DFT results

rocksalt hafnium(III) nitride [Fm-3m, #225], O at the N position, 1 of 27 replaced / r2SCAN / mean density of states in a window of roughly ±0.4 eV centred on EF: 0.286 states/eV per atom
Td-tungsten(IV) telluride / r2SCAN+rVV10 / mean density of states in a window of roughly ±0.4 eV centred on EF: 0.245 states/eV per atom
L12 ThRh3, neutral antisite Th on the Rh sublattice, 32-atom host supercell / r2SCAN / mean density of states in a window of roughly ±0.4 eV centred on EF: 0.777 states/eV per atom
HfNbTi2O8 [P1], neutral Ti interstitial, 36-atom cell / PBEsol / mean density of states in a window of roughly ±0.4 eV centred on EF: 0.370 states/eV per atom
NbVB4 [Immm, #71] / r2SCAN / mean density of states in a window of roughly ±0.4 eV centred on EF: 0.361 states/eV per atom
ZrNbCN [P4/mmm, #123], neutral Nb vacancy, 32-atom host supercell / optB88-vdW / mean density of states in a window of roughly ±0.4 eV centred on EF: 0.353 states/eV per atom
tetragonal tungsten silicide, neutral W vacancy, (001)-oriented, in-plane biaxial strain of -2.4%, supercell size 27 atoms / revPBE / mean density of states in a window of roughly ±0.4 eV centred on EF: 0.171 states/eV per atom
NbW2MoS8 [P-6m2, #187] / r2SCAN+rVV10 (remark: doubtful) / mean density of states in a window of roughly ±0.4 eV centred on EF: 0.182 states/eV per atom
HfMoSi2C4 [P3m1, #156], neutral C vacancy (next to 1 Mo and 3 Si), 32-atom host supercell / PBEsol (remark: doubtful) / mean density of states in a window of roughly ±0.4 eV centred on EF: 0.233 states/eV per atom
W3Mo5N8 [P-6m2], P substituting for N (site 4 of 4), 12.5% P / PBEsol / mean density of states in a window of roughly ±0.4 eV centred on EF: 0.423 states/eV per atom
Ti2Ag [I4/mmm], In substituting for Ag, 1 in 9 / LDA / mean density of states in a window of roughly ±0.4 eV centred on EF: 0.830 states/eV per atom
LaAuAl3 [I4mm, #107], neutral Au vacancy, 25-atom host supercell / PBE+D3 / mean density of states in a window of roughly ±0.4 eV centred on EF: 0.352 states/eV per atom